With TASK, we obtain for a silicon vacancy (V_Si) in the vicinity of the Si(001)-HfO2 interface (1.6 Å into the Si from interface 2, the lower (001) face of Si against HfO2, at a site bonded to 4 Si) (remark: one site in one model; one charge is only metastable; a nearby site is lower; a lower state of another sort isn't counted; includes a wider rearrangement of the stack; not converged with the cell's size; a charge may be bound only by the small cell; the same calculation in HSE06 missed its lab check) a transition level above valence band of Si (0/-1) of -0.03 eV.